DFT results

Calculations on an In atom (bonded to 5 O; 2.68 Å from the defect) at an O vacancy (charge +2; the missing O was bonded to 3 In; nearest metals In at 2.3 Å, In at 2.4 Å, In at 2.7 Å, Ga at 3.0 Å and Zn at 3.1 Å) in amorphous In-Ga-Zn oxide (In:Ga:Zn = 4:2:3) with r²SCAN (remark: not checked against measurements; a learned potential made the glass; includes a lasting rearrangement of the glass; without the cell's charged background, about 0.2 eV higher per unit of positive charge; with the core hole its sign may differ) yield an initial-state In 1s core-level binding energy shift relative to the In average in the defect-free film of 0.13 eV and an initial-state chemical shift of the In 1s XPS binding energy from the same atom's defect-free value of 0.45 eV.
Calculations on aqueous [Ga(C2H8N2)2(H2O)2]³⁺ (octahedral, singlet, ligand bound by 4 amine N; ligand, in any protonation state: ethylenediamine) with B3LYP-D4/C-PCM with no outer waters yield a highest harmonic vibrational frequency of 3805 cm⁻¹.